First-principles data

We ran PET-MAD-S 1.6 (machine-learned potential) on Si3As4 (P-43m, #215) (-4.5% uniaxial strain along [111]) and found that its strain energy per atom is 18.32 meV atom⁻¹ and its tension-positive uniaxial stress is -5.907 GPa.